First-principles data

Cs$_6$B$_2$S$_5$O [Pm, #6] by MACE-MPA-0 (machine-learned potential) -> maximum phonon frequency at Γ (simulation cell) 1256 cm⁻¹, ΔH$_{mix}$ relative to Cs$_3$BO$_3$ (P63/m) and Cs$_3$BS$_3$ (P63/m) 11.65 meV per atom
AgSrI$_3$Br$_3$ [P1, #1] by PET-OMAD-S (machine-learned potential) -> maximum phonon frequency at Γ (simulation cell) 180.0 cm⁻¹